Computed values

r2SCAN+rVV10 predicts that AgBiSnTe₃ in P2₁/m, #11 has a theoretical direct gap Eg^dir of 0.89 eV and a theoretical band gap with SOC of 0.38 eV.

Measurements on Tl3AsSe3 (R3m) find a refractive index of 3.15 (single crystal, at 3390 nm, light polarisation listed as perpendicular, [100] acoustic wave). r2SCAN+rVV10 shifted to the HSE06 gap predicts that Tl₃AsSe₃ in R3m, #160 has a long-wavelength index of refraction of 3.25, an ε∞ of 10.6, an index of refraction n for 589 nm light of 3.92, a static electronic birefringence of 0.195, an optical birefringence at 589 nm of 0.027 and a direct absorption edge (α = 1 μm⁻¹) of 1.30 eV.